formula, system, functional, remark, "relative free energy of the TS (Si-O formation, Si-Cl cleavage and H transfer, separated reactants = 0, 25 °C) [kJ/mol]"
the aqueous cleavage of the Si-Cl bond of Si(SiH3)3-Cl (a cluster model of silicon after a halogen's etch) by OH⁻, "1 further explicit water, etchant at 1 mol/L, direct path with no adduct", ωB97M-V/C-PCM//B3LYP-D4, "this method missed its lab check; no saddle was found, so a constrained structure stands in for it; with so few waters the separated reactants lie too high, so the etchant seems too reactive", 29.2